Fr2NaGaClF5 (I4mm) by PBEsol -> V/N 20 A^3/atom
HfSnO4 (C2/c), +1.5% biaxial strain in the (100) plane by r²SCAN (remark: without LO-TO splitting) -> highest phonon wavenumber at q = 0 (without LO–TO splitting) 716 cm^-1
Nb4AlSiC2 (P-6m2) by PBEsol -> density of electronic states g(E) within roughly 0.2 eV on either side of the Fermi level 0.331 states/eV per atom, isotropic shear modulus μ (Hill approximation) 113.2 GPa, Young's modulus (Voigt–Reuss–Hill average) 285.4 GPa, elastic stiffness c11 311.6 GPa, elastic stiffness c12 118.8 GPa, elastic stiffness c13 155.2 GPa
Ta2Mn (I4/mmm) by PBEsol -> V/N 15 A^3/atom
CaBiO2Cl (P21/m) by HSE06+BSE -> EB of the lowest-lying direct exciton 0.664 eV, lowest bright exciton energy 4.214 eV, n(589 nm) with excitonic effects 2.179
AuAsO2 (P21/m), -0.8% biaxial strain parallel to (001) by SevenNet-l3i5 (machine-learned potential) (remark: doubtful: it relaxed to a cell whose proportions differ from the given one's by over 8%) -> V/N 16 A^3/atom
MgHgZnCdTe4 (Cm) by PBEsol -> harmonic mean of the directional hole effective masses 0.180 m_e, isotropic shear modulus μ (Hill approximation) 14.50 GPa, Young's modulus (Voigt–Reuss–Hill average) 38.93 GPa, maximum zone-centre phonon frequency ω_max of the modelled cell 256.1 cm^-1, formation energy referenced to the Cm phases of MgHgZn2Te4 and MgHgCd2Te4 4.830 meV/atom, νH 0.343
Sr2CdSe2F2 (P-4m2), fixed Ba2CdSe2F2 cell by HSE06 -> calculated direct band gap 2.401 eV